Calculated properties

HSEsol gives Zr₂Co₂Al (space group P4/mbm) an electronic density of states near the Fermi level (within about 0.4 eV) of 0.592 states/eV per atom. optB88-vdW predicts that Sb substituting for Te (next to 2 Pt and 1 Sn) in SnPtS2Te2 (space group Imm2) (1 in 8) has an electronic density of states near the Fermi level (within about 0.4 eV) of 0.246 states/eV per atom. r²SCAN+rVV10 gives a neutral silver antisite on the sodium site (Ag(Na)) (site 2 of 2) in Na₂AgPbCl₆ (space group R3) (relative to the pure elements, supercell of 30 atoms) a formation enthalpy of 2.95 eV. r²SCAN+SOC gives Ce₂Si₇ (space group Cmmm) an electronic density of states near the Fermi level (within about 0.2 eV) of 0.815 states/eV per atom. r²SCAN-L predicts that Mo2N (space group Pmmn) has an electronic density of states near the Fermi level (within about 0.4 eV) of 0.419 states/eV per atom. PET-MAD-S 1.6 (machine-learned potential) gives a (100)-oriented ZrPd₅Ag₂ surface (space group I4/mmm) (d_slab = 10.1 Å) a surface energy γ of 1.67 J/m^2. PBEsol+DMFT gives a cobalt-on-manganese substitution (Co(Mn)) in MnGe₂ (space group I4/mcm) (site fraction 1/8) (remark: doubtful: the result may owe much to the strain of another method's geometry) a maximum PM-phase persistent d-shell moment of 2.841 μB and a largest instantaneous d-shell moment m_inst of 3.167 μB. LDA gives ZnCuS₂ (space group P4̄m2) (remark: doubtful: the cell and its end members may not have kept one structure) a mixing enthalpy with respect to F4̄3m ZnS and F4̄3m CuS of 47.72 meV/atom. HSE06 predicts that a neutral platinum antisite on the rhodium site (Pt(Rh)) in RhPt (space group I4₁/amd) (32-atom simulation cell) has an electronic density of states near the Fermi level (within about 0.4 eV) of 1.190 states/eV per atom. HSE06 predicts that a (110)-oriented Pb₂CdSeTe₂ surface (space group C2/m) (d_slab = 8.3 Å) has a calculated E_gap of 1.77 eV. r2SCAN gives a neutral Al vacancy (next to 2 As and 2 P) in Al2B4PAs5 (space group Cm) (36-atom cell) (remark: doubtful) a M_tot per cell of 0.333 μB and a maximum local spin moment of 0.059 μB. r²SCAN+rVV10 predicts that MnAsSe₄ (space group C2/m) has a net magnetic moment μ of 0.40 Bohr magnetons per atom.